Formula; Space group; Method; Net moment [μB/atom]
TaNbMn4; F-43m; DFT (r2SCAN); 0.00
NiAuF; Pmn2_1; DFT (r2SCAN); 0.00